Simulation summary

According to r²SCAN, Al1 Cd2 Na1 O4 [I-42m, no. 121] has a formation energy per atom of -1.97 eV/atom.
At the PBE level, Ba5 Hg3 Pb3 [P-6m2, no. 187] shows an atomic volume of 37.4 Å3/atom.
At the r2SCAN+rVV10 level, Ac1 S1 Sb1 Te3 [P4/nmm, no. 129] shows a hyperbolic bandwidth of 2.80 eV, a C* of 6, a L* value of 86, a colour coordinate a* of 1, a b* value of 6 and a smallest eigenvalue of the plasma frequency tensor of 0.25 eV.
At the r²SCAN level, perovskite lanthanum tantalum oxynitride [Imma, no. 74] shows a total magnetic moment per atom of 0.00 μB/atom.
At the HSE06 level, lead titanate (PbTiO<sub>3</sub>) [Amm2, no. 38] shows a computed minimum direct band gap of 3.55 eV.
According to DD-r2SCANH with spin-orbit coupling, Cu1 Rb1 Se1 [Cmcm, no. 63] has a lowest direct band-to-band transition energy minus band gap in DD-r2SCANH of 0.04 eV.
At the r2SCAN with spin-orbit coupling level, Cl2 Ga1 Li1 Te1 [Pmn2<sub>1</sub>, no. 31] shows a valence-band-edge spin splitting calculated with r²SCAN of 27 meV, an α<sub>R</sub> (VBM, r2SCAN) of 0.69 eV Å, a r2SCAN share of the spin texture along one axis near the VBM of 99 %, an overall single-axis fraction of the VBM spin texture (r2SCAN) of 99 % and a r²SCAN spin-splitting energy ΔE at the CBM of 31 meV.
According to r²SCAN, Ge1 S1 Sr1 Te1 [Pmn2<sub>1</sub>, no. 31] has an atomic volume of 28.1 Å3/atom.
At the r²SCAN level, Sc1 Te6 Tm3 [C2/m, no. 12] shows a formation energy per atom of -1.59 eV/atom.
According to r²SCAN, Ca1 Ge4 Li12 [Im-3, no. 204] (treated as non-magnetic) has a ρ of 1.67 g/cc, a cohesive energy per atom of 2.21 eV/atom and a DOS(E<sub>F</sub>) of 0.625 per eV per atom.
According to r2SCAN+rVV10, As1 Br3 I3 Sb1 [R3, no. 146] has a formation energy per atom of -0.41 eV/atom.
At the r²SCAN level, F2 Li1 Pd1 [P6<sub>3</sub>/mmc, no. 194] (remark: the magnetic order is undecided) shows a highest magnetic moment on any atom of 0.08 μ_B, a saturation magnetisation μ_0M_s of 0.00 T, an absolute spin polarisation at the Fermi level of 0.0 % and an energy by which FM order is favored over the best competing order of -1 meV per magnetic atom.
At the r²SCAN level, aluminum tantalate (AlTaO<sub>4</sub>) [P2/c, no. 13] (temperature: 300, grain: 20) shows a largest principal value of the r2SCAN BTE lattice thermal conductivity tensor at 300 K of 14.17 W m⁻¹ K⁻¹, a lattice contribution to the thermal conductivity along the least conducting axis at 300 K, calculated by solving the BTE with the r²SCAN functional of 7.94 W m⁻¹ K⁻¹, a lattice thermal conductivity anisotropy ratio κ<sub>max</sub>/κ<sub>min</sub> at 300 K (BTE, r2SCAN) of 1.79, a direction-averaged phonon thermal conductivity of the isotopically pure crystal at 300 K from the Boltzmann transport equation with r2SCAN of 11.48 W m⁻¹ K⁻¹, a ⟨Γ/ω⟩ (phonon BTE, r2SCAN, 300 K) of 1.3 % and a fractional contribution of intermode tunnelling to κ<sub>ph</sub> at T = 300 K from the phonon Boltzmann equation in r2SCAN of 4 %.
According to the Bethe-Salpeter equation (on r2SCAN's bands), barium yttrium tantalate (Ba<sub>2</sub>YTaO<sub>6</sub>) [Fm-3m, no. 225] has a BSE binding energy of the lowest singlet exciton of 0.704 eV, a first bright exciton energy above S<sub>1</sub> of 415 meV, a total oscillator strength per unit volume of the lowest-energy bright exciton of 2.86 per nm³ and a ΔE<sub>ST</sub> of 118.6 meV.
According to r²SCAN, Hf2TaN4 [C2/m] has a ρ of 11.37 g/cc, an energy relative to competing phases of 13 meV per atom, a cohesive energy per atom of 7.36 eV/atom and a DOS(E<sub>F</sub>) of 0.15 per eV per atom.
At the r2SCAN+rVV10 level, Cs1 I3 Ni1 [P6<sub>3</sub>/mmc, no. 194] shows an effective hole mass m<sub>h</sub>* along the direction of largest mass of 4.70 m₀, a splitting between the top two valence bands at the VBM of 0.06 eV, a minimum energy separation to the next conduction band for states near the CBM of 0.00 eV and a minimum energy spacing between the highest and second-highest valence bands near the band edge of 0.00 eV.